formula	functional	remark	shortest interfacial Ni–Al bond, adsorbate Ni to surface Al [Å]	shortest interfacial C–Al bond, adsorbate C to surface Al [Å]	shortest interfacial N–Al bond, adsorbate N to surface Al [Å]	shortest interfacial O–Al bond, adsorbate O to surface Al [Å]	maximum C-C bond length within the adsorbate [Å]	Ni-C bond length of the adsorbed species [Å]
NiCp(NO) adsorbed on Al-terminated NiAl(100)	rev-vdW-DF2	an adsorbate's ring lies on the surface, and has nearly left its metal	2.25	2.07	1.91	1.84	1.57	2.17